ferroelectric orthorhombic hafnia, nitrogen atom occupying an oxygen lattice site (N(O)), 3-coordinate O site, mean O–Hf bond length 2.10 Å, spin-only moments 1 μB (charge 0) and 0 μB (charge -1), charge -1 in a higher-lying local minimum by DFT-r2SCAN (remark: such values missed their lab check) -> E_rel (q = 0, from the q = -1 geometry) 1.09 eV, S (q = 0, from the q = -1 geometry) 32, effective phonon frequency ħΩ for charge state 0 in the 0/-1 configuration coordinate diagram 28 meV, E_rel (q = -1, from the q = 0 geometry) 1.14 eV, S (q = -1, from the q = 0 geometry) 32, effective phonon frequency ħΩ for charge state -1 in the 0/-1 configuration coordinate diagram 30 meV
amorphous In-Ga-O with In:Ga = 2:1, O atom (neighbours In at 2.06 Å (which has 6 O), In at 2.06 Å (7 O), In at 2.08 Å (6 O)), quenched structure 7, no defects, broadening of 1 eV, energy axis shifted so the ZnO peak matches experiment by LAK with a full core hole on r²SCAN geometries (remark: such values missed their lab check; a learned potential made the glass) -> X-ray absorption onset E_onset at the O K edge (0.25 Mb criterion) 531.39 eV, E_centroid (O K-edge XAS, 528–548 eV) 538.44 eV, location of the 1st of 4 maxima in the O K-edge absorption cross-section 532.9 eV, O K-edge absorption peak energy (2nd of 4 peaks) 535.2 eV, O K-edge XAS peak energy E_peak (3rd of 4) 538.8 eV, O K-edge XANES peak energy (peak 4 of 4) 546.9 eV